[PBEsol ΔSCF on r²SCAN geometries] Ge, nearest-neighbor Sb_Ge–S_Ge pair, at the measured lattice, charge +1, atom: Ge with 1 S at 2.39 Å and 3 Ge at 2.44 to 2.47 Å, 2.4 Å from the defect (remark: such values missed their lab check; one k-point can split like atoms by about 0.3 eV; less sure, as charge may have moved towards the hole): binding-energy shift of the Ge 2p photoemission peak from its position in the defect-free material = 0.58 eV